Computed values

formula & case & functional & remark & O 1s BE shift (initial state only) vs. mean O BE of the defect-free film [eV] & O 1s binding energy shift without final-state effects, relative to the same atom in the absence of the defect [eV] \\
\hline
InGaZnO4 in the amorphous state & O atom (bonded to 2 In and 1 Ga; 3.77 Å from the defect) at interstitial H (charge -1; as H on metal; nearest metals In at 1.7 Å, Ga at 1.9 Å, Ga at 2.9 Å, In at 3.4 Å and In at 3.5 Å) & DFT (r2SCAN) & not checked against measurements; a learned potential made the glass; usually not the lowest form at this charge; without the cell's charged background, about 0.2 eV higher per unit of positive charge; with the core hole its sign may differ & 0.11 & -0.06 \\